Simulation summary

HSE06 run on YPd₃AuB (P6/mmm, no. 191), substitutional Ca impurity at the Y site (CaY) (18-fold site), 1 in 6 (remark: doubtful: it includes the strain energy of another functional's geometry) finished: substitutional energy = 0.44 eV
HSE06 run on Ti₂ZnN MAX phase, substitutional Co impurity at the Zn site (CoZn), 1 in 8 (remark: doubtful) finished: substitutional energy = 0.63 eV
HSE06 run on La₂Ni₂Ga (Cmmm, no. 65), neutral missing Ni atom (VNi), 30-atom cell, from the pure elements (remark: doubtful: it includes the strain energy of another functional's geometry) finished: energy of formation = 0.53 eV
r2SCAN run on Ga3AlAs4 (P3m1), C substituting for As (site 1 of 4), 1 in 16 finished: a-axis lattice constant = 3.946 Å, lattice parameter c = 13.04 Å, average distance from the impurity site to the 4 nearest atoms = 2.060 Å, lattice volume change on a per-atom basis = -3.625 %
PBEsol run on CaPtSiGe₂ (I4mm, no. 107) finished: lowest q = 0 optical phonon frequency ν_opt (minus sign if imaginary) = 102.8 cm^-1
HSE06 run on Ta₅W₂ (R3̄m, no. 166), (0001)-oriented surface, 19.5 Å film (remark: doubtful: it includes the strain energy of another functional's geometry) finished: surface formation energy = 3.57 J m⁻²
rev-vdW-DF2 run on SrPdIn (Pnma, no. 62), substitutional Cd impurity at the Pd site (CdPd), 1 in 8 finished: density of states within about 0.4 eV of the Fermi energy = 0.511 states/eV per atom
HSE06 run on Hf₄SiP (P4/mcc, no. 124), substitutional Ta impurity at the Hf site (TaHf), 1 in 16 finished: substitutional energy = 0.52 eV
PBEsol run on PtGaGe (F4̄3m, no. 216), neutral Ge on the Pt site (GePt), 24-atom cell finished: density of states within about 0.4 eV of the Fermi energy = 0.322 states/eV per atom
r2SCAN run on ScPtAu (I4mm, no. 107) finished: a-axis lattice constant = 3.473 Å, lattice parameter c = 8.793 Å
OFR2 run on TaNbMoP₃ (Cm, no. 8) finished: density of states within about 0.4 eV of the Fermi energy = 0.394 states/eV per atom
r2SCAN run on Ba₃CaMg₂ (P4/mmm, no. 123), (110)-oriented surface, 9.0 Å film finished: density of states within about 0.2 eV of the Fermi energy = 1.358 states/eV per atom